Computed values

## (100)-oriented WAg surface (Cmme, #67), 7.9 Å film
DFT-LDA results
work function: 4.39 eV

## CaAu2Al (R-3m), (11-20) surface, 4.5 Å film
r2SCAN meta-GGA results
surface energy: 0.92 J/m²